DFT results

Calculations on monoclinic Be₃LiBO₅ in P2₁ (ion: Li, by: vacancy, directions: 1) with a learned potential (on structures that it relaxed and DFT didn't) yield a migration barrier for Li by vacancies along the easiest path, by a learned potential of 2.29 eV.